r²SCAN predicts that NbTa5 (space group #65) has a permittivity at 633 nm (ε1) of -3.9 and a permittivity at 633 nm (ε2) of 7.2. r²SCAN gives GaNiMg14 (space group #38) a permittivity at 633 nm (ε1) of -32 and a permittivity at 633 nm (ε2) of 19.